Calculated properties

Formula & Symmetry & Case & Functional & Remark & Result & measured \\
\hline
(001) tetragonal Mg$_{4}$VO$_{5}$ surface & I4/m & 8.5 Å thick & N12-SX & not the ground state & E$_{vac}$ − E$_{CBM}$ 1.21 eV & - \\
BaPd2PSb & Fmmm & S substituting for P, 1 in 6 & r2SCAN meta-GGA & - & substitutional energy -0.54 eV & - \\
(10-10) hexagonal Mg$_{3}$Ir$_{2}$CuIn$_{3}$ surface & P-62m & 19.8 Å thick & DFT (PBEsol) & - & WF 4.19 eV & - \\
monoclinic Al$_{5}$GaSi$_{6}$P$_{6}$ & Cm & - & DFT (PBEsol) & - & mean electronic dielectric constant ε$_{∞}$ 10.56; zero-frequency electronic refractive index (directional average) 3.249 & - \\
Pb4CdS3Se2 & I4mm & (100) surface, 4.2 Å film & WC & - & E$_{vac}$ − E$_{CBM}$ 3.32 eV & - \\
trigonal Hf$_{3}$S$_{4}$Se$_{2}$ & P31m & 2D slab, 4 monolayers & vdW-DF3-opt2 & doubtful & E$_{vac}$ − E$_{CBM}$ 5.24 eV & - \\
tetragonal Pb$_{4}$Se$_{3}$Te & I4/mmm & neutral Pb-on-Se antisite (site 2 of 2), 40-atom host supercell & DFT (PBEsol) & - & calculated highest occupied to lowest unoccupied eigenvalue gap 0.000 eV & - \\
CoNiGe & Pmc21 & - & HSE06 hybrid DFT & - & DOS within ~0.4 eV of E$_{F}$ 0.418 states/eV per atom & - \\
(010) monoclinic Rb$_{2}$HOBr surface & P2$_{1}$/m & 8.8 Å thick & DFT-LDA & - & ionization energy 5.02 eV & - \\
(11-20) rhombohedral ZnSe surface & R3m & 4.0 Å thick & optB88-vdW & doubtful: it includes the strain energy of another functional's geometry & surface energy σ 0.49 J m⁻² & ZnSe (F-43m): surface energy 0.6 J/m² ((110) face, fracture energy, fracture experiments) \\
orthorhombic SnGe$_{5}$ & Cmc2$_{1}$ & - & HSE06 hybrid DFT & doubtful: it includes the strain energy of another functional's geometry & E$_{form}$ 0.04 eV/atom & - \\
(101) tetragonal V$_{8}$Ru surface & I4/mmm & 11.2 Å thick & PET-OMat-S (machine-learned potential) & - & surface energy σ 2.74 J m⁻² & - \\
Ca3LaPd4 & P4/mmm & Y substituting for Ca (next to 6 Ca and 8 Pd), 1 in 12 & r2SCAN meta-GGA & - & a-axis lattice constant 3.560 angstrom; cell length c 14.17 angstrom; average bond length at the dopant site (14 nearest neighbors) 3.203 angstrom; relative change in mean atomic volume 0.226 % & - \\
rhombohedral Na$_{2}$CdMnCl$_{6}$ & R3 & neutral native Mn interstitial, 30-atom host supercell & DFT-LDA & - & calculated highest occupied to lowest unoccupied eigenvalue gap 0.184 eV & - \\
(100) orthorhombic SrSnS$_{2}$ surface & Pmn2$_{1}$ & 4.1 Å thick & HISS & - & calculated bandgap 2.88 eV & - \\
FeSn2 & Fmmm & Pb substituting for Fe, 1 in 12 & DFT (PBEsol) & doubtful & DOS within ~0.4 eV of E$_{F}$ 0.611 states/eV per atom; spin polarisation near the Fermi level -0.90 %; net μ$_{spin}$ per cell 0.594 μ_B; maximum site-projected spin moment 1.930 μ_B & - \\